DFT results

Formula & Space group & Functional & Electronic density of states near the Fermi level (within about 0.2 eV) [states/eV per atom] & Mean Fermi speed [10⁵ m/s] \\
\hline
Cd2Nb & P6/mmm, no. 191 & HISS+SOC & 0.544 & 2.992 \\